the third intermediate in the aqueous cleavage of the Ge-O bond of GeF3-OSi(OH)3 (a cluster model of a silicate of Ge) by water, 3 further explicit waters, in pure water, associative path; at this point: adduct by ωB97M-V/SMD//B3LYP-D4 → WBI(Ge–O_leaving) 0.38, charge of the central Ge in Knizia's intrinsic atomic orbital scheme 1.83 e, IAO charge q(O) of the leaving atom -0.85 e
first transition state in the wet etching of GeO2 by F⁻(aq), modeled as Ge-O bond breaking in the Ge(OH)3-OGe(OH)3 cluster, no further explicit waters, etchant at 1 mol/L, associative path; at this point: Ge-F forms by ωB97M-V/SMD//B3LYP-D4 → WBI(Ge–O_leaving) 0.72, charge of the central Ge in Knizia's intrinsic atomic orbital scheme 1.76 e, IAO charge q(O) of the leaving atom -0.95 e, WBI of the forming Ge–F bond 0.14
second transition state (TS2) in the mechanism by which HCl cleaves the Ge–O bond of Ge(OGeH3)2(OH)-OGeH3 (a cluster representing GeO2) in water, 3 further explicit waters, etchant at 1 mol/L, its parts already together, associative path; at this point: Ge-O breaks by ωB97M-V/SMD//B3LYP-D4 → WBI(Ge–O_leaving) 0.13, charge of the central Ge in Knizia's intrinsic atomic orbital scheme 1.58 e, IAO charge q(O) of the leaving atom -0.84 e
second TS in HF-induced cleavage of the Ge-O bond of GeF3-OSi(OH)3 in water (cluster model of an Ge silicate), 3 further explicit waters, etchant at 1 mol/L, associative path; at this point: Ge-F forms and H transfer by ωB97M-V/SMD//B3LYP-D4 → WBI(Ge–O_leaving) 0.71, charge of the central Ge in Knizia's intrinsic atomic orbital scheme 1.90 e, IAO charge q(O) of the leaving atom -0.98 e, WBI of the forming Ge–F bond 0.04